First-principles data

With LDA, we obtain for YAlInN3 (P3m1, No. 156) a hole mass (harmonic mean over directions) of 0.682 m_e.
Calculations on SbSe2F (Amm2, No. 38) with PBEsol yield a density of states within about 0.2 eV of the Fermi level of 0.451 states/eV per atom.
Calculations on ZrO2 (P42/nmc, No. 137) with r2SCAN yield an energy relative to the fluorite structure of -28.67 meV/atom.
With PBE+U, we obtain for CdCoTi2O6 (Pmc21, No. 26) a lattice constant a of 7.597 Å, a lattice constant b of 5.318 Å and a lattice constant c of 5.367 Å.
With LDA, we obtain for sinoite (Si2N2O) (+2.4% strain along [100], no Poisson relaxation) a hole mass (harmonic mean over directions) of 1.905 m_e, an energy relative to the unstrained cell of 6.385 meV/atom and a uniaxial stress, positive in tension of 7.572 GPa.
With SevenNet-0+D3(BJ) (machine-learned potential), we obtain for ordered SbTe0.5Se0.5 (P3m1, No. 156) a lowest optical phonon at the zone centre (negative if imaginary) of 17.48 cm⁻¹.
With PET-MAD-S 1.6 (machine-learned potential), we obtain for ordered Hf0.5Zr0.5N (P4mm, No. 99) a volume of 11.9 Å³ per atom.
With r2SCAN+D3(BJ), we obtain for La3Si2N3O4 (I-4m2) a mean electron effective mass of 0.51 electron masses.
With PBEsol, we obtain for a sheet of CdBr2 (remark: without LO-TO splitting) a highest zone-center phonon frequency of 180 cm⁻¹.
Calculations on MnIn4 (Im-3m, No. 229) with PET-OMat-S (machine-learned potential) yield a volume of 23.7 Å³ per atom.
With PBE, we obtain for In3P2As (Imm2) (+3% uniaxial strain along [100]) a lattice constant a of 4.397 Å, a lattice constant b of 12.80 Å, a lattice constant c of 5.934 Å, a density of 4.785 g/cm³, a mean distance to the nearest neighbour of 2.600 Å and a shortest distance from P to its first shell of neighbours of 2.584 Å.
With rev-vdW-DF2, we obtain for Mg2Pb3S4Se (Imm2, No. 44) (remark: doubtful: it includes the strain energy of another functional's geometry) a formation energy of -0.90 eV per atom.